With r2SCAN (VASP), we obtain for Si on As's site at the coherent twin boundary on (111) in gallium arsenide (GaAs) (#216) (a rotation twin, charge -1) a Bader charge of Si at the site nearest the fault plane of -0.1 e, a distance from Si on the site closest to the fault plane to its nearest Ga neighbor of 2.376 angstrom, an off-site shift Δr(Si) at the site closest to the fault of 0.00 angstrom, a silicon Bader net charge away from the fault (bulk-like site) of -0.1 e, a shortest nearest-neighbour distance d(Si–Ga) at a site remote from the fault of 2.375 angstrom and an off-site shift Δr(Si) at a site remote from the fault of 0.00 angstrom.
With binary-encounter-Bethe (BEB) theory on Hartree-Fock orbitals with an ωB97M-V threshold, we obtain for gaseous TeH(OSiMe3) (name: hydrido(trimethylsiloxo)tellurium) (remark: not checked against measurements) a 10 eV total electron ionisation (EI) cross-section of 0.499 Å², a 12 eV total electron ionisation (EI) cross-section of 1.18 Å², a 15 eV total electron ionisation (EI) cross-section of 2.89 Å², a 20 eV total electron ionisation (EI) cross-section of 7.10 Å², a 30 eV total electron ionisation (EI) cross-section of 12.9 Å² and a 50 eV total electron ionisation (EI) cross-section of 17.3 Å².
Calculations on an O atom (bonded to 1 Ga and 2 Zn; 3.84 Å from the defect) at interstitial H (charge -1; as a hydroxyl; nearest metals Zn at 2.4 Å, Zn at 2.4 Å, Zn at 2.5 Å, Zn at 2.5 Å and Ga at 2.6 Å) in reduced-density amorphous InGaZnO₄ (ρ = 4.75 g cm⁻³) with r2SCAN (remark: not checked against measurements; a learned potential made the glass; it may ionize in a larger cell; metals trap two of the electrons, and in HSE06 such forms are almost never as stable as charge +1; without the cell's charged background, about 0.2 eV higher per unit of positive charge; with the core hole its sign may differ) yield an initial-state O 1s binding energy relative to the average for oxygen in the defect-free film of 0.60 eV and an O 1s binding energy shift in the initial-state approximation, relative to the same atom without the defect of 0.02 eV.
Calculations on an N vacancy in a TiN(001)/amorphous Ta₂O₅/TiN(001) stack (in the electrode's outer plane at interface 1, at a site bonded to 1 Ta + 5 Ti, 8.6×10¹³ per cm²) with LAK (remark: one site in one model; the oxide holds a little charge at the Fermi level; only its sign was checked against measurements) yield a shift in electron barrier height (positive if the EWF increases) of 0.00 eV.